formula, symmetry, case, theory, result
In₄NAs₃, R3m, "(101̄0) biaxial strain, ε = +2.4%", DFT-LDA, D(E) averaged from about 0.2 eV below to about 0.2 eV above E_F 0.119 states/eV per atom; E_strain 9.425 meV/atom; average in-plane stress (tensile positive) 2.591 GPa
Mo₆PtAl, Pm3̄, -, DFT (PBEsol), D(E) averaged from about 0.2 eV below to about 0.2 eV above E_F 0.521 states/eV per atom
TiNb₃Ru₄, P4/mmm, -, AM05, D(E) averaged from about 0.2 eV below to about 0.2 eV above E_F 1.130 states/eV per atom
NaMoS₃, Pm3̄m, at 6 GPa, rSCAN, D(E) averaged from about 0.2 eV below to about 0.2 eV above E_F 0.485 states/eV per atom
CuPdNiSn, F4̄3m, constrained to the CuPdNiGa lattice, PW91, D(E) averaged from about 0.2 eV below to about 0.2 eV above E_F 0.431 states/eV per atom; mean Fermi speed 7.830 10⁵ m/s; highest spin moment of any atom 0.000 μB
SnReS₄, P6̄m2, uniaxial [11̄00] strain of -3%, PBE+D3(BJ), D(E) averaged from about 0.2 eV below to about 0.2 eV above E_F 0.369 states/eV per atom; E_strain 5.162 meV/atom; uniaxial tensile stress (negative in compression) -3.329 GPa
CdSnSbCl, Amm2, -, DFT-LDA, D(E) averaged from about 0.2 eV below to about 0.2 eV above E_F 0.309 states/eV per atom; mean Fermi speed 7.215 10⁵ m/s
SnMnO3, R-3, on the lattice of CoMnO3, DFT (PBEsol), D(E) averaged from about 0.2 eV below to about 0.2 eV above E_F 0.558 states/eV per atom; spin polarisation of the electronic states near the Fermi level -94.52 %; highest spin moment of any atom 1.854 μB
Ti₃TaSi₄, Pmmm, uniaxial [001] strain of -3.6%, SCAN, D(E) averaged from about 0.2 eV below to about 0.2 eV above E_F 0.548 states/eV per atom
MnWAl2, P4/mmm, on the lattice of MnFeAl2, DFT (PBEsol), D(E) averaged from about 0.2 eV below to about 0.2 eV above E_F 0.970 states/eV per atom; mean Fermi speed 3.632 10⁵ m/s; spin polarisation of the electronic states near the Fermi level -30.41 %; highest spin moment of any atom 2.093 μB
ZrMo₂HfSi₄, Pmm2, at 4 GPa, DFT-LDA, D(E) averaged from about 0.2 eV below to about 0.2 eV above E_F 0.418 states/eV per atom
VNb₂GeSi₅, I4mm, at 6 GPa, WC, D(E) averaged from about 0.2 eV below to about 0.2 eV above E_F 0.340 states/eV per atom